1. Ba2Pd6GaAl in R-3, (11-20) surface, 13.3 Å film: DFT-PBEsol N(E) within ~0.2 eV of EF 0.430 states/eV per atom
2. Zr5Ir3 in P63/mcm: DFT-HSE06 N(E) within ~0.4 eV of EF 0.693 states/eV per atom
3. ordered In0.2Ga0.8As0.8Sb0.2 in Cm: DFT-HSE06 theoretical largest gap near EF 0.740 eV, theoretical electronic gap between occupied and empty levels 0.740 eV
4. SrMg2Rh2 in I4/mmm, Pb_{Mg} defect, 1 in 10: HISS N(E) within ~0.4 eV of EF 0.278 states/eV per atom